Calculations on a vacancy of O in θ-Al2O3 (C2/m) (charge -1, spin 1/2, on the O site with 3 Al at a mean 1.79 Å, about Cs symmetry, nucleus: O with 3 Al at 1.75 to 1.87 Å, 5.73 Å from the atom with the most spin) with r²SCAN on HSE06 geometries (remark: in a test radical the isotropic part was over 25% off the all-electron value) yield an isotropic ¹⁷O hyperfine coupling a of -16.3 MHz and an axial ¹⁷O hyperfine coupling b (A∥ = a + 2b) of -2.20 MHz.

With HSE06, we obtain for the sodium interstitial in α-quartz SiO2 (No. 154) (charge 0, spin 1/2, about C1 symmetry, nucleus: O with 2 Si at 1.60 to 1.72 Å and 1 Na at 2.18 Å, 1.72 Å from the atom with the most spin) (remark: this charge is never the stable one) an isotropic ¹⁷O hyperfine coupling a of -30.8 MHz, an axial ¹⁷O hyperfine coupling b (A∥ = a + 2b) of -2.51 MHz, a quadrupole coupling eQVzz/h of ¹⁷O of -5.81 MHz, a field-gradient asymmetry η of 0.29, a net spin on the atom (in its Voronoi cell) of 0.022 electrons and a net s spin on the atom (in its PAW sphere) of 0.003 electrons.

With DD-PBE0 on HSE06 geometries, we obtain for aluminum incorporated on the hafnium sublattice in m-HfO2 (charge +1, spin 1, about C1 symmetry, nucleus: O with 3 Hf at 2.05 to 2.15 Å, 4.65 Å from the atom with the most spin) (remark: a lower, rearranged state exists) an isotropic ¹⁷O hyperfine coupling a of -6.33 MHz, an axial ¹⁷O hyperfine coupling b (A∥ = a + 2b) of -7.69 MHz and a net spin on the atom (in its Voronoi cell) of 0.090 electrons.

Calculations on N on O's site in β-Ga2O3 (C2/m) (charge +2, spin 1/2, on the O site with 3 Ga at a mean 1.91 Å, about C1 symmetry, nucleus: O with 1 N at 1.35 Å and 1 Ga at 1.96 Å, 1.35 Å from the atom with the most spin) with PBEsol on HSE06 geometries yield an isotropic ¹⁷O hyperfine coupling a of -14.0 MHz, an axial ¹⁷O hyperfine coupling b (A∥ = a + 2b) of -44.2 MHz, a quadrupole coupling eQVzz/h of ¹⁷O of -10.3 MHz and a net spin on the atom (in its Voronoi cell) of 0.259 electrons.

Calculations on Fe on Zr's site in monoclinic ZrO2 (P21/c) (charge 0, spin 2, about C1 symmetry, nucleus: O with 1 Fe at 2.00 Å and 3 Zr at 2.20 to 2.36 Å, 2.0 Å from the atom with the most spin) with DD-PBE0 on HSE06 geometries (remark: the ground state is unsure) yield an isotropic ¹⁷O hyperfine coupling a of -3.54 MHz, an axial ¹⁷O hyperfine coupling b (A∥ = a + 2b) of 1.94 MHz, a quadrupole coupling eQVzz/h of ¹⁷O of -4.19 MHz and a net spin on the atom (in its Voronoi cell) of -0.012 electrons.

With PBEsol on HSE06 geometries, we obtain for aluminum incorporated on the titanium sublattice in rutile TiO2 (No. 136) (charge 0, spin 1/2, about C1 symmetry, nucleus: O with 3 Ti at 1.95 to 1.96 Å, 2.73 Å from the atom with the most spin, mean of 2 alike) an isotropic ¹⁷O hyperfine coupling a of -2.33 MHz, an axial ¹⁷O hyperfine coupling b (A∥ = a + 2b) of -5.42 MHz, a quadrupole coupling eQVzz/h of ¹⁷O of 1.14 MHz and a net spin on the atom (in its Voronoi cell) of 0.033 electrons.

With PBEsol on HSE06 geometries, we obtain for lanthanum incorporated on the hafnium sublattice in HfZrO4 (No. 7) (polar orthorhombic phase, Hf and Zr in alternate (001) planes, charge +2, spin 3/2, about C1 symmetry, nucleus: O with 2 Zr at 2.09 to 2.12 Å, 1 O at 2.25 Å and 1 La at 2.43 Å, 4.38 Å from the atom with the most spin) (remark: a lower, rearranged state exists; the defect's images may have set the spin's place) an isotropic ¹⁷O hyperfine coupling a of -12.1 MHz, an axial ¹⁷O hyperfine coupling b (A∥ = a + 2b) of -19.1 MHz, a quadrupole coupling eQVzz/h of ¹⁷O of -5.77 MHz and a net spin on the atom (in its Voronoi cell) of 0.380 electrons.

Calculations on interstitial O in cubic Y2O3 (Ia-3) (charge +1, spin 1/2, about C1 symmetry, nucleus: O with 4 Y at 2.25 to 2.32 Å, 2.75 Å from the atom with the most spin) with PBEsol on HSE06 geometries yield an isotropic ¹⁷O hyperfine coupling a of -1.49 MHz, an axial ¹⁷O hyperfine coupling b (A∥ = a + 2b) of -6.60 MHz, a quadrupole coupling eQVzz/h of ¹⁷O of -0.98 MHz and a net spin on the atom (in its Voronoi cell) of 0.042 electrons.

Calculations on a complex of a missing oxygen atom and a missing oxygen atom in hafnon (HfSiO4) (charge -3, spin 1/2, about C1 symmetry, nucleus: O with 1 Si at 1.71 Å and 2 Hf at 2.08 to 2.17 Å, 3.76 Å from the atom with the most spin) with PBEsol on HSE06 geometries yield an isotropic ¹⁷O hyperfine coupling a of -23.5 MHz, an axial ¹⁷O hyperfine coupling b (A∥ = a + 2b) of -2.58 MHz and a net spin on the atom (in its Voronoi cell) of 0.021 electrons.

With PBEsol on HSE06 geometries, we obtain for nitrogen incorporated on the oxygen sublattice in alpha-quartz GeO2 (No. 152) (charge +1, spin 1, about C1 symmetry, nucleus: O with 2 Ge at 1.75 Å, 3.05 Å from the atom with the most spin) (remark: a lower, rearranged state exists) an isotropic ¹⁷O hyperfine coupling a of -4.26 MHz, an axial ¹⁷O hyperfine coupling b (A∥ = a + 2b) of -1.79 MHz, a quadrupole coupling eQVzz/h of ¹⁷O of -7.07 MHz and a net spin on the atom (in its Voronoi cell) of 0.022 electrons.